Computed values

Task: estimate the rev-vdW-DF2 result for Cu2PbTe3 (Imm2).
Answer: volume 31.1 Å³ per atom

Q: What does r2SCAN+rVV10 give for tetragonal LaTiBN (P4/nmm, #129)?
A: The volume is 15.2 Å³ per atom.

Q: What does PET-OMAD-S+D3(BJ) (machine-learned potential) give for monoclinic Ag₂Al₂TeSe₃ (C2, #5)?
A: The volume is 24.6 Å³ per atom.

Q: What does vdW-DF-cx give for tetragonal HfFeGa₅ (P4/mmm, #123)?
A: The volume is 15.6 Å³ per atom.

Q: What does vdW-DF-cx give for tetragonal CuPtB₂ (I4̄m2, #119) (under an applied pressure of 4.5 GPa)?
A: The volume is 12.4 Å³ per atom.

Task: estimate the DFT-HSE06 result for beta-sodium azide (R3m before relaxation).
Answer: volume 14.9 Å³ per atom

Task: estimate the vdW-DF result for TiIrZn2 (F-43m).
Answer: volume 15.1 Å³ per atom

Q: What does DFT-PBEsol give for trigonal Pb₃Sn₃S₂Se₄ (P3̄m1, #164) ([11̄00] axis strained uniaxially by +2.25%)?
A: The volume is 26.6 Å³ per atom.